## AcIO4 (#14)
r2SCAN results
electrons per atom (filled shells, O 2p): 4.8
band centre from the valence band top (filled shells, O 2p): -2.54 eV

## V2FePtN (#123)
r2SCAN results
plasma frequency: 4.56 eV
rms Fermi velocity: 3.57 ×10⁵ m/s
resistivity times mean free path: 9.70 ×10⁻¹⁶ Ω m²
lowest plasma frequency: 4.46 eV
highest plasma frequency: 4.61 eV
resistivity times mean free path along best axis: 9.53 ×10⁻¹⁶ Ω m²

## Sr2LaNbO6 (#14)
r2SCAN results
energy above hull: 16 meV/atom
cohesive energy: 6.39 eV/atom
density: 5.55 g/cm³

## TiGeO4 (#14)
r2SCAN shifted to the HSE06 gap results
onset of direct absorption at 1 per μm: 3.90 eV
calculated onset above band gap: 0.67 eV
onset of direct absorption at 10 per μm: 4.55 eV
direct absorption at 589 nm: 0.00 per μm
efficiency of an ideal solar cell 0.5 μm thick by direct absorption: 0.3 %